According to PBE+D3(BJ), InGaS2 (P-6m2) has an average electron effective mass of 0.16 m_0.

According to GGA-PBEsol, an atomically thin sheet of GeS (-1.2% biaxial strain in its plane) has an average electron effective mass of 0.15 m_0.

At the GGA-PBEsol level, ZnCdS$_{2}$ (P3m1, no. 156) (-1% uniaxial strain along [0001]) shows an average electron effective mass of 0.14 m_0.

At the GGA-PBEsol level, Al$_{7}$InN$_{8}$ (P3m1, no. 156) (-2% biaxial strain in the (10-10) plane) shows an average electron effective mass of 0.50 m_0.

At the optB88-vdW level, Ge$_{2}$Bi$_{2}$Se$_{2}$Te$_{3}$ (Cm, no. 8) (remark: doubtful: the gap is so narrow that the bands may be inverted) shows an average electron effective mass of 0.16 m_0.

According to GGA-PBEsol, GaAlO$_{3}$ (R$\bar{3}$, no. 148) (+3% biaxial strain in the (0001) plane, other dimensions held) has an average electron effective mass of 0.29 m_0.

At the GGA-PBEsol level, clinoenstatite (MgSiO$_{3}$) (-1.6% biaxial strain in the (010) plane) shows an average electron effective mass of 0.42 m_0.

According to AM05, Al$_{2}$ScIn$_{3}$N$_{6}$ (P31m, no. 157) (-2.4% uniaxial strain along [11-20], other dimensions held) has an average electron effective mass of 0.20 m_0.

According to rev-vdW-DF2, Sn$_{3}$GeO$_{4}$ (Cm, no. 8) (at 2 GPa) has an average electron effective mass of 0.31 m_0.

At the revTPSS level, Al$_{2}$Ga$_{3}$InN$_{6}$ (Cm, no. 8) shows an average electron effective mass of 0.18 m_0.

At the r2SCAN meta-GGA level, AsNbO$_{4}$ (Cmmm, no. 65) shows an average electron effective mass of 0.28 m_0.

Experiment gives Si3N4 (amorphous) an electron mass of 0.5 m_e (film, approximate value). According to DFT-LDA, Si3N4 (Fd-3m) (on the lattice of Ge3N4) has an average electron effective mass of 0.39 m_0.

At the mBJ level, Cu$_{7}$InO$_{4}$ (C2/m, no. 12) (remark: doubtful) shows an average electron effective mass of 0.32 m_0.

At the GGA-PBE level, ZrGeSi2O8 (C2/m) (+1.6% biaxial strain in the (001) plane) shows an average electron effective mass of 0.92 m_0.

At the r2SCAN meta-GGA level, GaAlSbAs (R3m) (remark: doubtful) shows an average electron effective mass of 0.22 m_0.

At the GGA-PBE level, Cd5S4Se (R3m) shows an average electron effective mass of 0.10 m_0.

According to GGA-PBEsol, Cs2O6SSeZn (R-3m) (ordering with R-3m symmetry, 100% of pairs unlike) has an average electron effective mass of 0.59 m_0.

At the MS2 level, Mg$_{5}$PbS$_{3}$Se$_{3}$ (Cm, no. 8) (at 2 GPa) shows an average electron effective mass of 0.91 m_0.

At the DFT-LDA level, β-Sn$_{3}$N$_{4}$ (P6$_{3}$/m, no. 176) shows an average electron effective mass of 0.14 m_0.

According to DFT-LDA, Zn$_{2}$Cd$_{3}$S$_{3}$Se$_{2}$ (R3m, no. 160) (-3% uniaxial strain along [1-100]) has an average electron effective mass of 0.10 m_0.

According to DFT-LDA, AlB$_{3}$N$_{4}$ (Imm2, no. 44) (at 1.5 GPa) (remark: doubtful) has an average electron effective mass of 0.64 m_0.

At the DFT-LDA level, ZnCd$_{2}$Te$_{3}$ (Imm2, no. 44) shows an average electron effective mass of 0.06 m_0.

According to r2SCAN meta-GGA, Ti$_{5}$SiN$_{8}$ (F$\bar{4}$3m, no. 216) (+2% biaxial strain in the (001) plane) has an average electron effective mass of 0.32 m_0.

According to GGA-PBE, GaAlCu$_{2}$O$_{4}$ (P$\bar{3}$m1, no. 164) has an average electron effective mass of 0.55 m_0.

When unstrained TiBaO3 (P4mm) is measured, the electron mass is 6.5 m_e. At the revPBE level, rhombohedral TiBaO$_{3}$ (R3m, no. 160) (-3% uniaxial strain along [0001]) (remark: doubtful: the result may have an error that comes from the set-up or the analysis) shows an average electron effective mass of 1.30 m_0.

According to GGA-PBE, GaS (R3m, no. 160) (+1.2% uniaxial strain along [0001]) has an average electron effective mass of 0.44 m_0.

According to r2SCAN meta-GGA, Al$_{6}$Sb$_{5}$Bi (P$\bar{4}$m2, no. 115) has an average electron effective mass of 0.35 m_0.

At the GGA-PBE level, LaSi$_{2}$TaO$_{8}$ (I$\bar{4}$m2, no. 119) (remark: doubtful) shows an average electron effective mass of 2.34 m_0.

According to DFT-LDA, Hf$_{2}$CaSrO$_{6}$ (I$\bar{4}$2m, no. 121) has an average electron effective mass of 0.87 m_0.

At the r²SCAN+D3(BJ) level, NbOCl3 (P42/mnm) (at 1.5 GPa) shows an average electron effective mass of 1.05 m_0.

At the GGA-PBE level, an atomically thin sheet of MoWSe$_{4}$ shows an average electron effective mass of 0.51 m_0.

At the DFT-LDA level, Zn$_{3}$Cd$_{3}$Mg$_{2}$O$_{8}$ (P3m1, no. 156) (+2.4% uniaxial strain along [0001]) shows an average electron effective mass of 0.13 m_0.